Computed values

Calculations on gaseous AsMe2(NEt2) (name: (diethylamino)dimethylarsine) with binary-encounter-Bethe (BEB) theory on Hartree-Fock orbitals with an ωB97M-V threshold (remark: not checked against measurements) yield a total EI cross section (50 eV) of 21.7 Å², a total EI cross section (70 eV) of 22.8 Å², a total EI cross section (100 eV) of 22.1 Å², a total EI cross section (200 eV) of 17.3 Å², a total EI cross section (500 eV) of 10.0 Å² and a total EI cross section (1000 eV) of 6.05 Å².
With binary-encounter-Bethe (BEB) theory on G0W0 levels//ωB97X-D3(BJ), we obtain for gaseous SiH2(thf) (name: dihydrido(tetrahydrofuran)silicon) (remark: not checked against measurements) a total EI cross section (50 eV) of 16.7 Å², a total EI cross section (70 eV) of 17.3 Å², a total EI cross section (100 eV) of 16.6 Å², a total EI cross section (200 eV) of 12.9 Å², a total EI cross section (500 eV) of 7.44 Å² and a total EI cross section (1000 eV) of 4.49 Å².
Calculations on gaseous TiF(NH2) (name: amidofluorotitanium) with binary-encounter-Bethe (BEB) theory on G0W0 levels//ωB97X-D3(BJ) (remark: not checked against measurements) yield a total EI cross section (50 eV) of 7.67 Å², a total EI cross section (70 eV) of 8.29 Å², a total EI cross section (100 eV) of 8.31 Å², a total EI cross section (200 eV) of 6.99 Å², a total EI cross section (500 eV) of 4.33 Å² and a total EI cross section (1000 eV) of 2.69 Å².
With binary-encounter-Bethe (BEB) theory on G0W0 levels//ωB97X-D3(BJ), we obtain for gaseous Sn(NMe2)3 (name: tris(dimethylamido)tin) (remark: not checked against measurements) a total EI cross section (50 eV) of 30.0 Å², a total EI cross section (70 eV) of 31.3 Å², a total EI cross section (100 eV) of 30.0 Å², a total EI cross section (200 eV) of 23.4 Å², a total EI cross section (500 eV) of 13.5 Å² and a total EI cross section (1000 eV) of 8.16 Å².
Calculations on gaseous ScI (name: scandium monoiodide) with binary-encounter-Bethe (BEB) theory on G0W0 levels//ωB97X-D3(BJ) (remark: not checked against measurements; a ground state's spin is unsure) yield a total EI cross section (50 eV) of 11.4 Å², a total EI cross section (70 eV) of 11.0 Å², a total EI cross section (100 eV) of 9.97 Å², a total EI cross section (200 eV) of 7.25 Å², a total EI cross section (500 eV) of 4.02 Å² and a total EI cross section (1000 eV) of 2.38 Å².
With binary-encounter-Bethe (BEB) theory on G0W0 levels//ωB97X-D3(BJ), we obtain for gaseous TiF2 (name: titanium difluoride) (remark: not checked against measurements) a total EI cross section (50 eV) of 5.37 Å², a total EI cross section (70 eV) of 6.07 Å², a total EI cross section (100 eV) of 6.34 Å², a total EI cross section (200 eV) of 5.66 Å², a total EI cross section (500 eV) of 3.68 Å² and a total EI cross section (1000 eV) of 2.33 Å².
Calculations on gaseous Cu(dmae)2 (name: bis(2-dimethylaminoethoxo)copper) with binary-encounter-Bethe (BEB) theory on Hartree-Fock orbitals with an ωB97M-V threshold (remark: not checked against measurements; its ionization threshold is unsure) yield a total EI cross section (50 eV) of 26.4 Å², a total EI cross section (70 eV) of 29.1 Å², a total EI cross section (100 eV) of 29.3 Å², a total EI cross section (200 eV) of 24.6 Å², a total EI cross section (500 eV) of 15.3 Å² and a total EI cross section (1000 eV) of 9.47 Å².
With binary-encounter-Bethe (BEB) theory on G0W0 levels//ωB97X-D3(BJ), we obtain for gaseous Ag(MeCp) (name: (methylcyclopentadienyl)silver) (remark: not checked against measurements) a total EI cross section (50 eV) of 21.6 Å², a total EI cross section (70 eV) of 22.6 Å², a total EI cross section (100 eV) of 21.8 Å², a total EI cross section (200 eV) of 17.4 Å², a total EI cross section (500 eV) of 10.3 Å² and a total EI cross section (1000 eV) of 6.27 Å².
With binary-encounter-Bethe (BEB) theory on G0W0 levels//ωB97X-D3(BJ), we obtain for gaseous MoI (name: molybdenum monoiodide) (remark: not checked against measurements) a total EI cross section (50 eV) of 13.1 Å², a total EI cross section (70 eV) of 12.9 Å², a total EI cross section (100 eV) of 11.9 Å², a total EI cross section (200 eV) of 8.78 Å², a total EI cross section (500 eV) of 4.92 Å² and a total EI cross section (1000 eV) of 2.92 Å².
Calculations on gaseous Fe(CO)4(PMe3) (name: tetracarbonyl(trimethylphosphine)iron) with binary-encounter-Bethe (BEB) theory on G0W0 levels//ωB97X-D3(BJ) (remark: not checked against measurements) yield a total EI cross section (50 eV) of 26.0 Å², a total EI cross section (70 eV) of 28.5 Å², a total EI cross section (100 eV) of 28.7 Å², a total EI cross section (200 eV) of 24.1 Å², a total EI cross section (500 eV) of 14.9 Å² and a total EI cross section (1000 eV) of 9.25 Å².
Calculations on gaseous Hf(MeCp)2 (name: bis(methylcyclopentadienyl)hafnium) with binary-encounter-Bethe (BEB) theory on G0W0 levels//ωB97X-D3(BJ) (remark: not checked against measurements; a ground state's spin is unsure) yield a total EI cross section (50 eV) of 36.4 Å², a total EI cross section (70 eV) of 37.4 Å², a total EI cross section (100 eV) of 35.7 Å², a total EI cross section (200 eV) of 27.5 Å², a total EI cross section (500 eV) of 15.9 Å² and a total EI cross section (1000 eV) of 9.55 Å².
With binary-encounter-Bethe (BEB) theory on G0W0 levels//ωB97X-D3(BJ), we obtain for gaseous GeCp2 (name: bis(cyclopentadienyl)germanium) (remark: not checked against measurements) a total EI cross section (50 eV) of 28.1 Å², a total EI cross section (70 eV) of 29.0 Å², a total EI cross section (100 eV) of 27.6 Å², a total EI cross section (200 eV) of 21.3 Å², a total EI cross section (500 eV) of 12.2 Å² and a total EI cross section (1000 eV) of 7.36 Å².
Calculations on gaseous Ni(MeCp)(allyl) (name: (allyl)(methylcyclopentadienyl)nickel) with binary-encounter-Bethe (BEB) theory on G0W0 levels//ωB97X-D3(BJ) (remark: not checked against measurements) yield a total EI cross section (50 eV) of 25.7 Å², a total EI cross section (70 eV) of 27.4 Å², a total EI cross section (100 eV) of 27.0 Å², a total EI cross section (200 eV) of 22.2 Å², a total EI cross section (500 eV) of 13.6 Å² and a total EI cross section (1000 eV) of 8.46 Å².
Calculations on gaseous Cr(CO)5 (name: pentacarbonylchromium) with binary-encounter-Bethe (BEB) theory on G0W0 levels//ωB97X-D3(BJ) (remark: not checked against measurements) yield a total EI cross section (50 eV) of 16.8 Å², a total EI cross section (70 eV) of 18.8 Å², a total EI cross section (100 eV) of 19.3 Å², a total EI cross section (200 eV) of 16.7 Å², a total EI cross section (500 eV) of 10.5 Å² and a total EI cross section (1000 eV) of 6.56 Å².
With binary-encounter-Bethe (BEB) theory on G0W0 levels//ωB97X-D3(BJ), we obtain for gaseous IrCp(PF3) (name: (cyclopentadienyl)(trifluorophosphine)iridium) (remark: not checked against measurements; a ground state's spin is unsure) a total EI cross section (50 eV) of 23.3 Å², a total EI cross section (70 eV) of 24.9 Å², a total EI cross section (100 eV) of 24.6 Å², a total EI cross section (200 eV) of 20.2 Å², a total EI cross section (500 eV) of 12.2 Å² and a total EI cross section (1000 eV) of 7.50 Å².
Calculations on gaseous W(CO)2(NH3) (name: amminedicarbonyltungsten) with binary-encounter-Bethe (BEB) theory on G0W0 levels//ωB97X-D3(BJ) (remark: not checked against measurements) yield a total EI cross section (50 eV) of 17.5 Å², a total EI cross section (70 eV) of 18.2 Å², a total EI cross section (100 eV) of 17.7 Å², a total EI cross section (200 eV) of 14.1 Å², a total EI cross section (500 eV) of 8.34 Å² and a total EI cross section (1000 eV) of 5.08 Å².
With binary-encounter-Bethe (BEB) theory on G0W0 levels//ωB97X-D3(BJ), we obtain for gaseous GeMe (name: methylgermanium) (remark: not checked against measurements) a total EI cross section (50 eV) of 7.83 Å², a total EI cross section (70 eV) of 7.71 Å², a total EI cross section (100 eV) of 7.07 Å², a total EI cross section (200 eV) of 5.17 Å², a total EI cross section (500 eV) of 2.85 Å² and a total EI cross section (1000 eV) of 1.69 Å².
With binary-encounter-Bethe (BEB) theory on G0W0 levels//ωB97X-D3(BJ), we obtain for gaseous Ti(NEtMe)2 (name: bis(ethylmethylamido)titanium) (remark: not checked against measurements) a total EI cross section (50 eV) of 27.5 Å², a total EI cross section (70 eV) of 28.9 Å², a total EI cross section (100 eV) of 27.9 Å², a total EI cross section (200 eV) of 22.0 Å², a total EI cross section (500 eV) of 12.9 Å² and a total EI cross section (1000 eV) of 7.81 Å².
Calculations on gaseous TiCpMe2 (name: (cyclopentadienyl)dimethyltitanium) with binary-encounter-Bethe (BEB) theory on G0W0 levels//ωB97X-D3(BJ) (remark: not checked against measurements) yield a total EI cross section (50 eV) of 22.3 Å², a total EI cross section (70 eV) of 23.3 Å², a total EI cross section (100 eV) of 22.5 Å², a total EI cross section (200 eV) of 17.7 Å², a total EI cross section (500 eV) of 10.3 Å² and a total EI cross section (1000 eV) of 6.24 Å².
With binary-encounter-Bethe (BEB) theory on G0W0 levels//ωB97X-D3(BJ), we obtain for gaseous Zr(MeCp) (name: (methylcyclopentadienyl)zirconium) (remark: not checked against measurements; a ground state's spin is unsure) a total EI cross section (50 eV) of 23.2 Å², a total EI cross section (70 eV) of 23.4 Å², a total EI cross section (100 eV) of 22.0 Å², a total EI cross section (200 eV) of 16.7 Å², a total EI cross section (500 eV) of 9.56 Å² and a total EI cross section (1000 eV) of 5.73 Å².
With binary-encounter-Bethe (BEB) theory on Hartree-Fock orbitals with an ωB97M-V threshold, we obtain for gaseous Zr(NHMe)(NMe2)3 (name: tris(dimethylamido)(methylamido)zirconium) (remark: not checked against measurements) a total EI cross section (50 eV) of 30.8 Å², a total EI cross section (70 eV) of 32.8 Å², a total EI cross section (100 eV) of 32.2 Å², a total EI cross section (200 eV) of 25.7 Å², a total EI cross section (500 eV) of 15.1 Å² and a total EI cross section (1000 eV) of 9.19 Å².
Calculations on gaseous Pb(OH) (name: hydroxolead) with binary-encounter-Bethe (BEB) theory on G0W0 levels//ωB97X-D3(BJ) (remark: not checked against measurements; too low, as an outer core shell is left out) yield a total EI cross section (50 eV) of 6.85 Å², a total EI cross section (70 eV) of 6.85 Å², a total EI cross section (100 eV) of 6.42 Å², a total EI cross section (200 eV) of 4.88 Å², a total EI cross section (500 eV) of 2.79 Å² and a total EI cross section (1000 eV) of 1.67 Å².